Calculated properties

Within GGA-PBEsol, Ba2Ca2LiZn (Amm2) is found to have a density of electronic states g(E) within roughly 0.2 eV on either side of the Fermi level of 1.048 states/eV per atom.

Within RPA@r2SCAN, monoclinic VRe (P2₁/m, No. 11) is found to have an E_form of -0.30 eV/atom.

Within TASK, triclinic C₆H₁₆O₁₄ (P1̄, No. 2) (at 2 GPa) is found to have a computed smallest valence-to-conduction band gap at the same k-point of 7.240 eV.

Within GGA-PBEsol, Sc3Pd2Ga4 (P-6) is found to have a computed bandgap energy of 0.00 eV.